Relaxed structures from a DFT study of interstitial Si in Zn4SeS3 (P-43m)

They can include metastable forms and reference structures, such as a clean host or a free molecule. Learned potentials proposed many of the starting structures, and made any amorphous part.

A periodic cell (S18Se6SiZn24, charge +3, atomic moments summing to 0.6 μB), relaxed in r2SCAN:
49
Lattice="-5.4591 -5.4591 5.4591 -5.4591 5.4591 5.4591 -5.4591 0 -10.9182" pbc="T T T"
Zn -6.686 -1.258 -9.316
S -8.177 -0.011 -8.129
Zn -9.468 -1.413 -6.801
Zn -6.831 1.398 -6.804
Se -10.901 5.427 -5.452
S -8.176 -2.771 -5.421
Se -10.86 -0.042 -5.387
Se -5.421 -0.031 -5.429
S -8.158 2.698 -5.41
Zn -7.008 -1.267 -4.173
Zn -9.537 -4.067 -4.037
Zn -12.275 -1.42 -4
Zn -9.485 1.405 -4.021
S -10.905 -2.764 -2.693
S -13.589 -0.034 -2.666
S -8.181 -0.014 -2.676
S -2.669 0.057 -2.74
S -10.901 2.691 -2.692
S -5.46 2.697 -2.726
Zn -9.539 -1.412 -1.407
Zn -4.02 -1.138 -1.362
Zn -12.293 1.401 -1.353
Zn -6.844 1.387 -1.406
Zn -9.527 4.046 -1.399
Zn -7.076 -4.116 -1.348
Zn -14.9 -1.412 -1.315
S -8.215 -2.714 0.036
Se -10.933 -0.049 0.014
S -8.127 2.765 -0.019
Se -5.473 0.05 0.075
Zn -9.482 1.386 1.163
Zn -6.735 -1.538 1.324
Zn -9.533 -4.063 1.408
Zn -12.32 -1.425 1.43
Zn -3.983 1.384 1.441
Zn -6.936 3.937 1.554
S -13.667 -0.035 2.723
S -5.361 2.764 2.735
S -5.449 -2.715 2.804
S -8.209 0.043 2.809
S -10.799 2.661 2.836
Zn -6.82 -4.064 4.123
Zn -9.524 -1.644 4.126
Si -9.513 1.376 4.114
Zn -6.554 1.359 4.051
S -8.227 2.658 5.401
S -8.128 -2.758 5.518
Se -10.901 -0.017 5.496
Zn -9.512 1.354 7.119

A periodic cell (S18Se6SiZn24, charge +3, atomic moments summing to 0.6 μB), relaxed in r2SCAN with forces of up to 0.16 eV/Å left:
49
Lattice="-5.4591 -5.4591 5.4591 -5.4591 5.4591 5.4591 -5.4591 0 -10.9182" pbc="T T T"
Zn -6.657 1.397 -6.949
S -8.218 2.695 -5.611
S -8.139 -2.727 -5.498
Se -5.442 -0.014 -5.498
Zn -12.166 3.865 -4.206
Zn -9.472 -4.056 -4.136
Zn -6.83 -1.391 -4.079
Zn -9.47 1.353 -3.975
S -10.855 -2.695 -2.821
S -10.874 2.679 -2.757
S -5.508 2.702 -2.751
S -5.469 -2.702 -2.721
S -8.13 -0.013 -2.72
S -2.839 0.067 -2.738
Zn -6.886 -4.029 -1.436
Zn -9.496 -1.379 -1.415
Zn -4.071 -1.378 -1.426
Zn -12.295 1.396 -1.426
Zn -6.897 1.454 -1.384
Zn -9.518 4.053 -1.446
S -8.179 -2.695 -0.028
Se -10.941 -0.023 -0.041
S -8.259 2.71 -0.011
Se -5.424 0.081 0.118
Zn -9.554 -3.995 1.325
Zn -7.096 4.216 1.27
Zn -6.923 -1.42 1.444
Zn -9.59 1.395 1.393
Zn -12.244 -1.285 1.494
Si -4.112 1.419 1.452
S -2.613 -0.13 2.58
S -5.608 2.832 2.585
S -5.522 -2.766 2.714
S -8.276 -0.057 2.725
S -13.679 0.017 2.702
Zn -6.889 -4.136 4.019
Zn -4.055 -1.583 4.008
Zn -9.667 -1.397 4.04
Zn -4.065 1.328 3.979
Zn -7.06 1.351 4.035
Se -5.47 -5.452 5.43
Se -10.986 0.017 5.439
Se -5.477 -0.033 5.395
S -8.237 2.733 5.422
S -8.335 -2.825 5.554
Zn -9.584 1.402 6.803
Zn -6.952 -1.484 6.948
S -8.178 0.056 8.105
Zn -9.529 -1.233 9.43

A periodic cell (S18Se6SiZn24, charge +2), relaxed in r2SCAN with forces of up to 0.16 eV/Å left:
49
Lattice="-5.4591 -5.4591 5.4591 -5.4591 5.4591 5.4591 -5.4591 0 -10.9182" pbc="T T T"
Zn -9.317 -1.044 -6.97
Zn -6.842 1.465 -6.795
S -8.28 -2.711 -5.506
Se -5.529 -0.022 -5.454
S -8.216 2.745 -5.44
Zn -4.163 1.405 -4.057
Zn -12.335 -1.375 -4.01
Zn -6.91 -1.35 -3.997
Zn -9.512 1.446 -4.007
Zn -9.519 -4.172 -3.831
S -2.877 -0.109 -2.793
S -5.562 -2.752 -2.725
S -10.899 -2.686 -2.658
S -13.651 -0.004 -2.723
S -8.236 0.019 -2.7
S -10.962 2.745 -2.727
S -5.506 2.721 -2.695
Zn -4.18 -1.458 -1.379
Zn -12.321 1.388 -1.408
Zn -6.896 1.391 -1.369
Zn -6.904 -4.048 -1.334
Zn -9.503 -1.346 -1.314
Zn -9.57 4.026 -1.344
Se -10.975 0.014 0.026
Se -5.51 -0.03 0.036
S -8.237 2.699 0.015
S -8.23 -2.738 0.069
Zn -12.329 -1.416 1.419
Zn -6.967 -1.346 1.436
Zn -9.584 1.416 1.414
Zn -4.163 1.445 1.366
Zn -6.898 4.024 1.369
S -2.618 0.172 2.595
S -5.498 2.748 2.734
S -5.438 -2.714 2.816
S -13.64 -0.065 2.816
S -8.261 0.028 2.761
Zn -6.934 1.446 4.028
Zn -4.036 4.012 4.019
Zn -7.199 -4.28 4.065
Zn -9.621 -1.345 4.052
Si -5.324 -2.775 5.166
S -8.264 -2.7 5.429
Se -5.463 0.077 5.435
Se -10.961 0.028 5.52
S -8.229 2.747 5.471
Zn -6.88 4.027 6.848
Zn -9.495 1.376 6.862
Se -10.909 -0.013 10.876

A periodic cell (S18Se6SiZn24, charge +2), relaxed in r2SCAN with forces of up to 0.15 eV/Å left:
49
Lattice="-5.4591 -5.4591 5.4591 -5.4591 5.4591 5.4591 -5.4591 0 -10.9182" pbc="T T T"
Zn -6.809 1.476 -6.999
S -8.241 -2.699 -5.464
Se -5.46 0.013 -5.463
S -8.242 2.727 -5.47
Si -8.261 -0.03 -5.335
Zn -9.575 -4.094 -4.074
Zn -6.662 -1.575 -3.966
Zn -9.772 1.6 -3.98
S -10.927 -2.683 -2.805
S -8.233 0.002 -2.815
S -2.782 -0.029 -2.762
S -5.482 2.735 -2.762
S -11.059 2.837 -2.662
Zn -6.911 -4.112 -1.37
Zn -9.575 -1.399 -1.41
Zn -4.066 -1.399 -1.387
Zn -12.375 1.369 -1.416
Zn -6.849 1.437 -1.423
Zn -9.497 4.059 -1.414
S -8.239 -2.724 -0.054
Se -10.968 -0.002 -0.03
Se -5.517 -0.021 -0.046
Se -0.038 0.004 -0.031
S -8.231 2.701 -0.036
Zn -6.919 -1.401 1.35
Zn -1.471 -1.368 1.331
Zn -4.152 1.436 1.32
Zn -9.507 -4.019 1.416
Zn -12.331 -1.394 1.407
Zn -9.517 1.341 1.365
Zn -6.911 4.051 1.363
S -5.556 -2.803 2.639
S -13.687 0.002 2.7
S -8.21 -0.029 2.712
S -2.799 0.024 2.676
S -5.506 2.733 2.689
S -10.864 2.613 2.8
Zn -4.232 -1.477 3.867
Zn -6.931 -4.097 4.03
Zn -9.554 -1.4 4.039
Zn -6.935 1.448 3.976
Zn -4.139 4.067 4.005
S -8.222 -2.739 5.422
Se -10.958 -0.042 5.439
Se -5.543 0.012 5.444
S -8.219 2.707 5.454
Zn -6.965 -1.415 6.846
Zn -9.558 1.351 6.806
S -8.235 -0.004 8.18

A periodic cell (S18Se6SiZn24, charge +1, atomic moments summing to 0.6 μB), relaxed in r2SCAN with forces of up to 0.18 eV/Å left:
49
Lattice="-5.4591 -5.4591 5.4591 -5.4591 5.4591 5.4591 -5.4591 0 -10.9182" pbc="T T T"
Zn -6.909 -1.342 -9.439
S -8.251 0.004 -8.121
Zn -6.878 1.396 -6.86
Zn -9.53 -1.384 -6.752
S -8.206 2.775 -5.562
Se -5.43 0.058 -5.456
S -8.163 -2.757 -5.392
Se -10.951 0.035 -5.411
Zn -9.553 1.54 -4.159
Zn -9.545 -4.122 -4.078
Zn -6.793 -1.38 -4.063
Zn -4.287 1.314 -3.727
S -11.091 -2.787 -2.915
S -8.17 0.186 -2.924
S -10.923 2.751 -2.688
S -2.826 -0.046 -2.602
S -5.652 2.702 -2.464
Zn -9.699 -1.244 -2.047
Zn -12.517 1.577 -1.577
Zn -9.506 4.088 -1.362
Zn -4.159 -1.466 -1.302
Zn -7.005 1.302 -1.237
S -8.05 -2.576 -1.128
Se -0.059 -0.026 0.017
Se -5.576 -0.084 0.116
S -8.249 2.741 0.055
Se -10.483 -0.476 0.193
Si -8.809 -2.192 0.741
Zn -12.339 -1.581 1.414
Zn -4.152 1.358 1.436
Zn -9.396 1.354 1.465
Zn -6.967 4.06 1.486
Zn -6.855 -1.249 1.813
S -13.652 -0.123 2.616
S -10.83 2.685 2.634
S -5.515 2.741 2.753
S -5.484 -2.741 2.894
S -8.238 0.127 3.054
Zn -12.145 1.148 3.808
Zn -4.136 4.089 4.043
Zn -6.951 -4.076 4.136
Zn -9.646 -1.379 4.2
Zn -6.857 1.547 4.224
S -8.314 -2.761 5.487
Se -11.031 0.044 5.584
S -8.248 2.781 5.596
Zn -6.99 -1.378 6.766
Zn -9.6 1.456 6.923
S -8.232 0.006 8.199

A periodic cell (S18Se6SiZn24, charge +1, atomic moments summing to 0.6 μB), relaxed in r2SCAN:
49
Lattice="-5.4591 -5.4591 5.4591 -5.4591 5.4591 5.4591 -5.4591 0 -10.9182" pbc="T T T"
Zn -6.867 1.39 -6.932
Se -5.492 -0.043 -5.522
S -8.134 2.721 -5.519
S -8.349 -2.717 -5.417
Zn -9.21 1.116 -4.296
Zn -6.808 -1.531 -4.114
Zn -9.627 -4.072 -4.004
S -8.073 -0.157 -2.757
S -2.779 0.034 -2.752
Si -11.889 2.741 -2.766
S -10.974 -2.712 -2.741
S -5.499 2.703 -2.743
S -9.914 2.467 -2.493
Zn -4.142 -1.366 -1.498
Zn -6.845 -3.996 -1.405
Zn -9.547 -1.408 -1.443
Zn -6.87 1.367 -1.413
Zn -12.715 1.128 -1.181
Zn -9.173 4.29 -1.192
S -8.24 -2.736 -0.028
Se -10.944 -0.012 -0.031
Se -5.496 -0.027 -0.011
Se -0.07 0.008 -0.006
S -8.08 2.716 0.096
Zn -1.807 -1.126 1.158
Zn -9.579 -4.058 1.359
Zn -12.305 -1.413 1.4
Zn -6.909 -1.424 1.367
Zn -9.498 1.371 1.361
Zn -4.193 1.479 1.355
Zn -6.848 4.113 1.468
S -5.519 -2.735 2.712
S -8.223 -0.041 2.71
S -13.583 0.09 2.68
S -2.921 0.104 2.749
S -10.89 2.679 2.672
S -5.551 2.714 2.763
Zn -6.926 -4.031 4.041
Zn -9.573 -1.403 4.028
Zn -4.205 -1.384 4.048
Zn -6.953 1.39 4.033
Zn -4.181 3.944 4.122
S -8.252 -2.721 5.443
Se -10.966 -0.008 5.433
S -8.35 2.71 5.365
Se -5.563 0.022 5.498
Zn -9.61 1.384 6.846
Zn -6.951 -1.427 6.875
S -8.387 -0.127 8.177

A periodic cell (S18Se6SiZn24, charge -1, atomic moments summing to 0.5 μB), relaxed in r2SCAN with forces of up to 0.15 eV/Å left:
49
Lattice="-5.4591 -5.4591 5.4591 -5.4591 5.4591 5.4591 -5.4591 0 -10.9182" pbc="T T T"
Zn -6.891 1.395 -6.93
Zn -9.615 3.943 -6.76
S -8.237 -2.785 -5.532
Se -5.477 0.011 -5.498
S -8.159 2.695 -5.479
Zn -6.812 -1.556 -4.184
Zn -9.416 1.232 -4.179
Zn -9.561 -3.99 -4.072
Si -11.453 2.406 -3.105
S -8.097 -0.22 -2.832
S -10.968 -2.713 -2.749
S -2.767 0.091 -2.706
S -5.544 2.714 -2.712
S -9.561 2.466 -2.16
Zn -12.534 1.187 -1.497
Zn -6.812 -3.953 -1.398
Zn -9.551 -1.381 -1.438
Zn -4.134 -1.335 -1.45
Zn -7.053 1.429 -1.428
Zn -9.126 4.392 -1.149
S -8.232 -2.72 -0.01
Se -10.953 -0.012 -0.021
Se -5.551 0.032 -0.046
S -7.993 2.814 0.287
Zn -1.458 -1.284 1.277
Zn -9.496 1.391 1.348
Zn -9.59 -4.021 1.395
Zn -12.339 -1.393 1.402
Zn -6.902 -1.378 1.369
Zn -4.164 1.419 1.38
Zn -6.748 4.163 1.618
S -5.487 -2.721 2.647
S -8.252 -0.053 2.731
S -2.809 0.052 2.674
S -13.559 0.176 2.675
S -10.87 2.721 2.676
S -5.508 2.655 2.834
Zn -6.874 -3.973 4.04
Zn -4.063 -1.437 3.973
Zn -9.601 -1.417 4.058
Zn -6.965 1.35 4.094
Se -5.477 -5.373 5.405
S -8.262 -2.738 5.441
Se -5.502 -0.106 5.394
S -8.32 2.755 5.359
Se -10.964 0.012 5.452
Zn -9.53 1.39 6.82
Zn -6.937 -1.41 6.852
S -8.437 -0.212 8.139

A periodic cell (S18Se6SiZn24, charge -1, atomic moments summing to 0.4 μB), relaxed in r2SCAN with forces of up to 0.14 eV/Å left:
49
Lattice="-5.4591 -5.4591 5.4591 -5.4591 5.4591 5.4591 -5.4591 0 -10.9182" pbc="T T T"
S -8.032 -0.022 -8.149
Zn -9.358 -1.293 -6.754
Zn -6.778 1.389 -6.795
S -8.162 -2.759 -5.394
Se -10.925 -0.025 -5.401
Se -5.41 -0.026 -5.381
S -8.188 2.707 -5.447
Zn -9.563 -4.096 -4.055
Zn -9.528 1.409 -4.059
Zn -6.773 -1.504 -3.988
Zn -12.341 -1.359 -3.95
Si -2.871 -0.779 -2.799
S -8.166 -0.029 -2.85
S -10.92 -2.732 -2.724
S -10.924 2.689 -2.693
S -5.585 2.804 -2.685
S -13.678 -0.028 -2.618
Zn -9.541 -1.299 -1.515
Zn -6.842 1.259 -1.472
Zn -12.328 1.382 -1.35
Zn -6.968 -4.176 -1.305
Zn -9.513 3.983 -1.333
Zn -4.226 -1.562 -1.205
S -8.231 -2.576 -0.171
S -8.22 2.491 -0.127
Se -10.945 -0.038 0.01
Se -5.504 -0.03 0.084
Zn -9.69 -3.741 1.279
Zn -6.792 3.686 1.334
Zn -12.406 -1.363 1.412
Zn -9.534 1.343 1.436
Zn -3.957 1.261 1.433
Zn -6.883 -1.475 1.462
S -7.819 -4.202 2.45
S -5.239 -2.549 2.82
S -8.206 -0.057 2.776
S -13.748 -0.042 2.76
S -11.016 2.517 2.81
S -5.337 2.516 2.773
Zn -9.558 -1.4 4.116
Zn -6.887 1.366 4.097
Zn -4.101 3.985 4.064
Zn -6.666 -3.709 4.305
Se -5.503 5.423 5.442
Se -10.975 -0.088 5.548
S -8.224 -2.655 5.613
S -8.224 2.564 5.594
Zn -6.869 3.961 6.85
Zn -9.588 1.318 6.983

A periodic cell (S18Se6SiZn24, charge -2), relaxed in r2SCAN:
49
Lattice="-5.4591 -5.4591 5.4591 -5.4591 5.4591 5.4591 -5.4591 0 -10.9182" pbc="T T T"
Zn -6.788 -1.238 -9.484
Zn -9.483 -1.403 -6.802
Zn -7.041 1.357 -6.735
Se -5.143 0.197 -5.704
S -7.987 -2.683 -5.626
Se -10.829 -5.256 -5.357
S -8.221 2.871 -5.442
Zn -6.487 -1.243 -4.35
Zn -9.479 1.366 -4.034
Zn -9.376 -3.646 -3.916
Zn -4.1 1.356 -3.814
Si -7.802 0.16 -3.058
S -10.844 2.841 -2.793
S -11.318 -2.795 -2.725
S -2.678 -0.002 -2.593
S -8.37 -1.856 -2.508
Zn -12.222 1.444 -1.556
Zn -6.956 -3.632 -1.496
Zn -9.312 4.103 -1.538
Zn -6.843 1.372 -1.374
Zn -4.022 -1.397 -1.33
Zn -14.978 -1.237 -1.34
Zn -9.92 -1.85 -0.966
Se -10.837 0.11 -0.046
S -8.063 2.847 0.003
Se -5.41 0.014 0.091
S -8.161 -2.787 0.432
Zn -12.262 -1.281 1.366
Zn -9.348 1.458 1.35
Zn -4.059 1.48 1.442
Zn -6.801 4.218 1.393
Zn -6.808 -1.336 1.537
S -10.679 2.798 2.627
S -13.528 0.145 2.662
S -5.424 -2.705 2.81
S -10.911 -2.597 2.775
S -2.8 0.017 2.757
S -8.128 0.103 2.779
S -5.426 2.864 2.758
Zn -6.848 -3.997 4.135
Zn -9.56 -1.243 4.062
Zn -6.809 1.505 4.087
S -8.267 -2.651 5.426
Se -5.486 0.021 5.443
Se -10.956 0.204 5.403
S -8.107 2.81 5.535
Zn -6.95 -1.334 6.832
Zn -9.526 1.488 6.852
S -8.212 0.087 8.152

A periodic cell (S18Se6SiZn24, charge -1, atomic moments summing to 0.4 μB), relaxed in r2SCAN with forces of up to 0.10 eV/Å left:
49
Lattice="-5.4591 -5.4591 5.4591 -5.4591 5.4591 5.4591 -5.4591 0 -10.9182" pbc="T T T"
Zn -9.518 -1.516 -6.827
Zn -6.968 1.245 -6.802
S -8.229 2.853 -5.673
S -8.207 -2.991 -5.613
Se -10.866 -0.063 -5.406
Se -5.516 -0.122 -5.407
Zn -9.71 1.712 -4.231
Zn -9.52 -4.142 -4.055
Zn -6.775 -1.805 -4.148
Zn -12.238 -1.536 -4.017
Zn -4.129 1.269 -3.968
S -7.859 1.227 -3.05
S -11.013 -2.976 -2.685
Si -8.244 -0.823 -2.749
S -11.051 2.781 -2.712
S -2.756 -0.069 -2.648
Zn -12.296 1.223 -1.503
Zn -4.105 -1.518 -1.436
Zn -9.551 4.022 -1.371
Zn -9.684 -1.62 -1.233
Zn -6.672 1.701 -1.205
Se -10.956 -0.068 0.049
Se -5.496 -0.068 -0.05
S -8.217 -2.951 0.104
S -8.213 2.766 0.121
Zn -6.866 -1.534 1.346
Zn -12.336 -1.508 1.42
Zn -1.489 -1.389 1.386
Zn -9.401 1.216 1.394
Zn -4.105 1.333 1.379
Zn -6.876 4.066 1.477
S -5.462 -2.807 2.722
S -13.663 -0.098 2.739
S -8.031 -0.072 2.737
S -2.837 -0.078 2.731
S -10.784 2.459 2.737
S -5.471 2.686 2.713
S -10.701 -2.596 2.778
Zn -6.872 -4.102 4.067
Zn -9.362 -1.342 4.127
Zn -12.335 1.314 4.063
Zn -6.793 1.345 4.099
S -8.187 2.68 5.44
Se -5.49 5.4 5.44
S -8.162 -2.795 5.494
Se -10.916 -0.067 5.485
Zn -9.524 1.372 6.817
S -8.171 -0.061 8.042
Zn -9.556 -1.329 9.372

A periodic cell (S36Se12SiZn48, charge +2), relaxed in r2SCAN:
97
Lattice="5.4591 10.9182 5.4591 5.4591 5.4591 -10.9182 -5.4591 10.9182 -5.4591" pbc="T T T"
Zn 4.011 12.35 -12.336
Zn 1.363 14.937 -12.282
Zn 4.081 23.245 -12.292
S 2.758 8.218 -10.877
Se 0.008 10.923 -10.903
Se 5.443 10.976 -10.878
S 2.733 13.658 -10.892
Se 0 16.406 -10.938
Se 5.474 16.372 -10.898
S 2.708 19.108 -10.937
Se 5.456 21.826 -10.914
Se 5.454 27.241 -10.892
Si 5.414 8.128 -10.466
Zn -1.416 15.001 -9.557
Zn 1.336 12.402 -9.522
Zn 6.889 12.376 -9.47
Zn 4.062 15.003 -9.498
Zn 1.399 17.782 -9.507
Zn 4.04 20.434 -9.525
Zn 6.842 23.226 -9.525
Zn 3.795 9.858 -9.414
S -0.015 8.203 -8.184
S 5.33 8.271 -8.218
S -0.027 13.717 -8.189
S 5.455 13.667 -8.168
S 2.729 16.395 -8.187
S 8.162 16.353 -8.207
S 5.455 19.111 -8.192
S 2.72 21.827 -8.19
S 5.459 24.547 -8.175
S 2.576 11.077 -8.041
Zn -1.347 12.298 -6.928
Zn 4.05 17.794 -6.855
Zn 1.378 20.433 -6.872
Zn 6.825 20.477 -6.906
Zn 4.044 23.211 -6.858
Zn 3.967 6.812 -6.834
Zn 1.327 9.503 -6.8
Zn 6.9 9.579 -6.849
Zn 4.074 12.398 -6.785
Zn 1.412 15.008 -6.849
Zn 6.845 14.98 -6.825
Se 0.009 5.47 -5.471
S 2.715 8.199 -5.456
Se 5.448 10.916 -5.465
S 8.187 13.649 -5.456
S -2.669 13.663 -5.458
Se 0.006 16.39 -5.453
Se 5.457 16.4 -5.457
S 2.709 19.111 -5.468
S -2.73 8.185 -5.446
Se -0.036 10.936 -5.415
S 2.717 13.689 -5.424
Zn -3.54 11.868 -4.308
Zn 1.409 6.841 -4.065
Zn 4.061 9.519 -4.053
Zn 6.858 12.308 -4.054
Zn 1.407 17.781 -4.052
Zn 4.042 20.426 -4.082
Zn -1.331 9.422 -4.042
Zn 1.415 12.323 -4.044
Zn 9.473 14.914 -3.998
Zn -1.334 15.014 -4.003
Zn 4.063 15.008 -4.041
Zn 6.826 17.776 -4.029
S -2.721 5.463 -2.741
S 2.746 5.473 -2.728
S 0.041 8.147 -2.698
S 5.449 8.182 -2.736
S 2.728 10.913 -2.736
S 0.016 13.649 -2.711
S 5.451 13.643 -2.745
S -2.715 16.396 -2.73
S 2.723 16.392 -2.719
S 8.159 16.362 -2.739
S -0.005 19.113 -2.726
S 2.724 21.848 -2.74
S -2.609 10.807 -2.619
Zn 1.384 4.106 -1.486
Zn 1.449 20.386 -1.453
Zn 4.076 6.871 -1.381
Zn 1.412 9.534 -1.393
Zn 4.047 12.32 -1.421
Zn 1.413 14.993 -1.392
Zn 6.831 14.951 -1.401
Zn 4.048 17.773 -1.405
Zn -1.342 12.356 -1.346
S 2.726 8.191 0
Se 5.442 10.919 -0.016
S 2.726 13.644 -0.008
S 8.192 13.649 -0.014
Zn 6.867 12.302 1.348
Zn 4.039 15.001 1.345
Zn 4.066 9.51 1.381
Zn 1.393 12.341 1.391
S 5.456 13.655 2.67
Zn 4.038 12.28 3.917

A periodic cell (S36Se12SiZn48, charge +4), relaxed in r2SCAN:
97
Lattice="5.4591 10.9182 5.4591 5.4591 5.4591 -10.9182 -5.4591 10.9182 -5.4591" pbc="T T T"
Si 1.256 17.791 -14.956
S 2.571 16.553 -13.739
Zn 4.055 23.28 -12.275
Zn 1.236 14.794 -12.183
Zn 4.13 17.962 -12.052
Se 5.469 5.523 -10.864
S 2.755 13.635 -10.937
Se 0.016 16.381 -10.899
Se 5.445 16.363 -10.917
Se 5.426 21.808 -10.93
S 2.663 19.161 -10.845
Zn 4.005 9.544 -9.64
Zn 1.41 12.289 -9.569
Zn 6.843 12.388 -9.527
Zn -1.422 14.959 -9.545
Zn 4.026 14.984 -9.507
Zn 6.851 17.779 -9.492
Zn 4.056 20.456 -9.452
Zn 6.844 23.167 -9.518
Zn 1.386 17.764 -9.45
S 5.479 8.124 -8.258
S 2.77 10.922 -8.22
S 0.019 13.655 -8.216
S 5.447 13.675 -8.201
S 2.708 16.363 -8.181
S 8.192 16.387 -8.173
S 5.444 19.095 -8.185
S 2.709 21.846 -8.189
S 5.446 24.532 -8.225
S 8.119 10.994 -8.128
Zn -1.242 12.091 -7.183
Zn 1.567 9.357 -7.055
Zn 4.096 12.337 -6.878
Zn 6.842 14.989 -6.861
Zn 4.038 17.769 -6.873
Zn 9.456 17.844 -6.904
Zn 1.387 20.436 -6.873
Zn 6.827 20.435 -6.874
Zn 4.027 23.216 -6.862
Zn 4 6.726 -6.83
Zn 6.867 9.561 -6.811
Zn 1.395 14.985 -6.85
S 2.759 8.169 -5.489
Se 0.083 10.868 -5.508
Se 5.435 10.915 -5.472
S 2.76 13.679 -5.493
S 8.18 13.677 -5.453
Se -0.033 16.368 -5.466
Se 5.447 16.386 -5.481
S 2.691 19.077 -5.487
S 8.157 19.101 -5.473
Se 5.446 21.834 -5.474
S -2.88 13.544 -5.268
Zn -1.247 9.205 -4.271
Zn 4.037 20.39 -4.15
Zn 1.41 6.826 -4.104
Zn 4.083 9.498 -4.066
Zn -1.262 12.264 -4.103
Zn 1.641 12.323 -4.07
Zn 6.859 12.31 -4.072
Zn 4.107 14.988 -4.065
Zn 1.372 17.799 -4.056
Zn 6.826 17.764 -4.093
Zn 9.457 14.938 -4.002
Zn -1.373 15.218 -3.892
S 5.462 13.641 -2.751
S 2.731 16.377 -2.771
S 8.15 16.372 -2.752
S 5.439 19.111 -2.761
S 2.679 21.789 -2.798
S 2.763 5.473 -2.747
S 0.028 8.17 -2.72
S 5.441 8.182 -2.722
S 2.763 10.896 -2.717
S -0.005 13.648 -2.733
S -0.023 19.126 -2.708
Zn 1.238 4.23 -1.608
Zn 4.086 17.737 -1.452
Zn -1.418 6.833 -1.43
Zn 4.042 6.902 -1.378
Zn 1.415 9.543 -1.396
Zn 4.102 12.326 -1.403
Zn 6.837 14.959 -1.414
Zn 1.422 20.407 -1.434
Zn 1.574 15.106 -1.268
S 2.685 19.045 -0.051
Se 0.018 5.475 0.002
S 2.724 8.221 0.01
Se 5.453 10.912 -0.009
S 2.738 13.608 0.003
S 8.189 13.658 -0.022
Se 5.452 16.37 -0.016
Zn 6.847 12.334 1.325
Zn 4.061 9.552 1.409
Zn 4.045 14.97 1.376
S 5.455 13.627 2.701
S 2.727 16.353 2.723

A periodic cell (S36Se12SiZn48), relaxed in r2SCAN:
97
Lattice="5.4591 10.9182 5.4591 5.4591 5.4591 -10.9182 -5.4591 10.9182 -5.4591" pbc="T T T"
Si 2.709 21.08 -13.659
Zn 1.406 14.957 -12.341
S 2.743 13.627 -10.944
Se 0.004 16.339 -10.927
Se 5.442 16.371 -10.922
S 2.715 19.009 -10.842
Zn 4.07 9.471 -9.505
Zn 1.422 12.299 -9.541
Zn -1.389 14.946 -9.534
Zn 3.993 15.018 -9.541
Zn 1.371 17.709 -9.474
Zn 4.035 20.415 -9.53
S 5.388 8.082 -8.176
S 2.738 10.887 -8.205
S 0.056 13.653 -8.216
S 5.355 13.72 -8.181
S 2.726 16.375 -8.165
S -0.002 19.066 -8.175
S 5.471 19.1 -8.214
S 2.735 21.817 -8.189
S 5.468 24.543 -8.197
Zn -1.308 12.255 -6.962
Zn 1.41 9.479 -6.876
Zn 4.046 12.292 -6.874
Zn 6.854 14.968 -6.875
Zn 4.077 17.779 -6.877
Zn 1.392 20.415 -6.87
Zn 6.867 20.413 -6.885
Zn 4.07 23.207 -6.862
Zn 4.011 6.806 -6.821
Zn 1.402 15.001 -6.843
Zn 6.678 9.379 -6.672
S -2.736 13.471 -5.62
Se 0.02 10.875 -5.481
S 2.742 13.648 -5.485
Se 5.465 16.382 -5.471
S 2.727 19.078 -5.484
S 8.203 19.091 -5.482
Se 5.482 21.811 -5.478
S 2.741 24.552 -5.478
S 2.722 8.168 -5.441
Se 5.403 10.933 -5.394
Se -0.023 16.343 -5.437
S 8.164 13.748 -5.34
Zn -1.299 14.648 -4.215
Zn 1.392 6.831 -4.056
Zn -1.4 9.497 -4.072
Zn -4.057 12.291 -4.066
Zn 1.47 12.259 -4.126
Zn 4.068 14.971 -4.079
Zn 1.39 17.756 -4.054
Zn 6.874 17.766 -4.077
Zn 4.081 20.388 -4.107
Zn 4.056 9.467 -4.029
Zn 6.866 12.307 -4.031
Zn 9.533 15.037 -3.975
S 2.767 10.926 -2.766
S 2.803 21.841 -2.81
S 2.739 5.434 -2.746
S -0.012 8.17 -2.741
S -2.719 10.905 -2.74
S 0.118 13.508 -2.735
S 5.448 13.645 -2.732
S 2.737 16.362 -2.741
S 8.147 16.373 -2.695
S 5.468 19.083 -2.748
S 0.191 19.27 -2.725
Zn 1.35 9.614 -1.513
Zn 1.434 4.016 -1.434
Zn -1.382 6.815 -1.402
Zn 4.039 6.827 -1.381
Zn -1.401 12.303 -1.405
Zn 4.048 12.321 -1.408
Zn 1.406 14.956 -1.438
Zn 6.836 14.951 -1.39
Zn 4.067 17.758 -1.419
Zn 1.539 20.546 -1.376
Zn -1.169 18.165 -1.17
S 2.718 8.34 -0.182
Se 0.053 5.424 0.022
Se 5.474 10.932 -0.028
S 2.718 13.64 -0.003
Se -0.028 16.366 -0.044
Se 5.449 16.361 0.001
S 2.745 19.088 -0.004
Se 0.007 21.821 0.005
Zn 1.201 7.201 1.178
Zn 4.092 9.509 1.365
Zn 1.402 12.288 1.388
Zn 6.873 12.311 1.381
Zn 4.056 14.951 1.387
Zn 1.402 17.743 1.384
S 3.095 6.697 2.397
S 2.739 10.887 2.712
S 5.457 13.623 2.713
S 2.739 16.361 2.717
Zn 4.072 12.282 4.046
